Simulation summary

| compound | symmetry | system | theory | remark | result |
|---|---|---|---|---|---|
| RhCu | P63/mmc, hexagonal | - | DFT (PBE) | - | mean density of states in a window of roughly ±0.2 eV centred on EF 1.413 states/eV per atom; mean magnitude of the group velocity on the Fermi surface 2.832 10⁵ m/s; intraband plasma frequency ωp (isotropic average) 5.987 eV; in-plane Drude plasma frequency 6.795 eV; ħω_p,c 3.897 eV; orientationally averaged ρλ figure of merit 5.928 10⁻¹⁶ Ω m² |
| LiZrNbAg | Pmm2, orthorhombic | +2% biaxial strain in the (100) plane | DFT (PBE) | - | mean density of states in a window of roughly ±0.2 eV centred on EF 1.008 states/eV per atom; direction-averaged in-plane stress σip (positive for tension) 2.661 GPa |
| In2PSb | R3m, rhombohedral | at 6 GPa | DFT (PBE) | doubtful | mean density of states in a window of roughly ±0.2 eV centred on EF 0.041 states/eV per atom |
| Heusler Ni2ZnGe | - | - | DFT (LDA) | - | mean density of states in a window of roughly ±0.2 eV centred on EF 0.453 states/eV per atom; mean magnitude of the group velocity on the Fermi surface 6.666 10⁵ m/s; shear modulus (VRH average) 43.73 GPa; Hill Young's modulus EH 122.0 GPa; c11 212.5 GPa; c12 184.6 GPa |